Computed values

Al2O3 (amorphous) between the (110) faces of two molybdenum electrodes, Al atom (bonded to 3 O at 1.82 to 1.86 Å and 3 Mo at 2.78 to 3.00 Å; 2.3 Å into the amorphous Al2O3 from the electrode's outer plane) in a stack
functional: r2SCAN ΔSCF
remark: atoms' shifts narrowly missed their lab check; one small model of the interface; the stack has a lower, rebuilt form; the shift's zero is unsure by a few tenths of an eV; the frozen core made Al's shifts 12% off in test molecules
Al 2p core-electron binding energy shift (ΔCEBE), zeroed at the mean for amorphous Al2O3 lying 3 to 5.5 Å from the metal: -1.24 eV

Al2O3/Al0.25Ga0.75N(0001) stack, Al atom (bonded to 3 N at 1.87 to 1.88 Å and 1 S at 2.25 Å; bonded to the added S; 1.7 Å into the Al0.25Ga0.75N from the interface at the N face (000-1) of Al0.25Ga0.75N) at an N dangling bond (backed by three Al) with S in place of the N (charge 0; 0.7 Å into the Al0.25Ga0.75N from the interface at the N face (000-1) of Al0.25Ga0.75N) in a stack
functional: HSE06 ΔSCF
remark: atoms' shifts narrowly missed their lab check; one small model of the interface; the glass has partly ordered; the frozen core made Al's shifts 12% off in test molecules
Al 2p XPS peak shift towards higher binding energy from the mean peak position inside defect-free Al0.25Ga0.75N: 0.10 eV